Task: estimate the r²SCAN result for a Σ11(113) GB in Cu with interstitial S at site 1.
Answer: volume expansion per unit boundary area 1.67 Å and grain boundary specific resistivity 1.134 fΩ m²

Task: estimate the r²SCAN result for a Σ5(310) Mo grain boundary with C at interstitial sites 1 and 2 (2-fold supercell).
Answer: segregation energy per point defect -2.04 eV, GB energy -0.24 J/m^2 and volume expansion per unit boundary area 0.596 Å

Task: estimate the r²SCAN result for the Ru(10-11) GB with C_i at site 2.
Answer: segregation energy per point defect -0.73 eV, GB energy -0.31 J/m^2, volume expansion per unit boundary area 0.479 Å and grain boundary specific resistivity 0.744 fΩ m²

Task: estimate the r²SCAN (VASP, four layers) result for oxygen on a monolayer of Al on Ta(110).
Answer: O adsorption energy at 1/4 ML coverage -4.56 eV and ω⊥ of adsorbed O at θ = 1/4 ML 344 cm^-1

Task: estimate the a tunnelling model on HSE06+SOC result for sample 4 of the contact of amorphous Ti0.50(Si,Ge)0.50 on Si0.5Ge0.5 with Ge replaced by Sb at plane 4, site 3 (1 Ge and 3 Si neighbours).
Answer: log10 of the specific contact resistance in Ω cm² -9.32

Task: estimate the HSE06+SOC result for the aluminum dopant replacing silicon at film site 4, next to 6 Ti and 2 Si atoms, in sample 15 of an amorphous Ti0.50Si0.50 contact to silicon.
Answer: segregation energy with respect to a bulk site -1.22 eV and ΔΦBn -0.162 eV

Q: What does r²SCAN (VASP, on a learned potential's structure, cutoff ev: 450, mesh ang: 32, semicore: True) give for a (10-11) grain boundary in Ru with N in hole 3, in a 2-fold cell?
A: The segregation energy per point defect is -0.6 eV and the GB energy is 0.23 J/m^2.

Q: What does HSE06+SOC give for Ga for Ge in plane 3 (site 3, with 2 Ge and 2 Si as neighbours) at a contact of amorphous Ti0.50(Si,Ge)0.50 on Si0.5Ge0.5, sample 10?
A: The segregation energy with respect to a bulk site is -0.55 eV and the ΔΦBn is 0.332 eV.

Task: estimate the r²SCAN result for a Σ17(410) grain boundary in W with B in hole 1.
Answer: volume expansion per unit boundary area 0.355 Å and grain boundary specific resistivity 0.981 fΩ m²

Task: estimate the HSE06+SOC result for P for Ge in the film (site 6, with 5 Ti and 2 Si as neighbours) at a contact of amorphous Ti0.50(Si,Ge)0.50 on Si0.5Ge0.5, sample 6.
Answer: segregation energy with respect to a bulk site -1.34 eV and ΔΦBn -0.018 eV

Task: estimate the r²SCAN result for Al_Si at the a-Ti0.50(Si,Ge)0.50/Si0.5Ge0.5 interface (wide sample 6, layer 2, site 3, nearest neighbors: 2 Ge, 2 Si).
Answer: extra volume due to the impurity atom 1.30 Å^3, energy remaining after the dopant is removed 0.00095 eV and unsigned residual change in volume following dopant removal 0.23 Å^3

Q: What does HSE06 (our DFT code, on a learned potential's structure, coarse mesh) give for a Σ3(111) boundary in tungsten containing an interstitial hydrogen impurity at site 1?
A: The segregation energy per point defect is -1.01 eV and the GB energy is 2.01 J/m^2.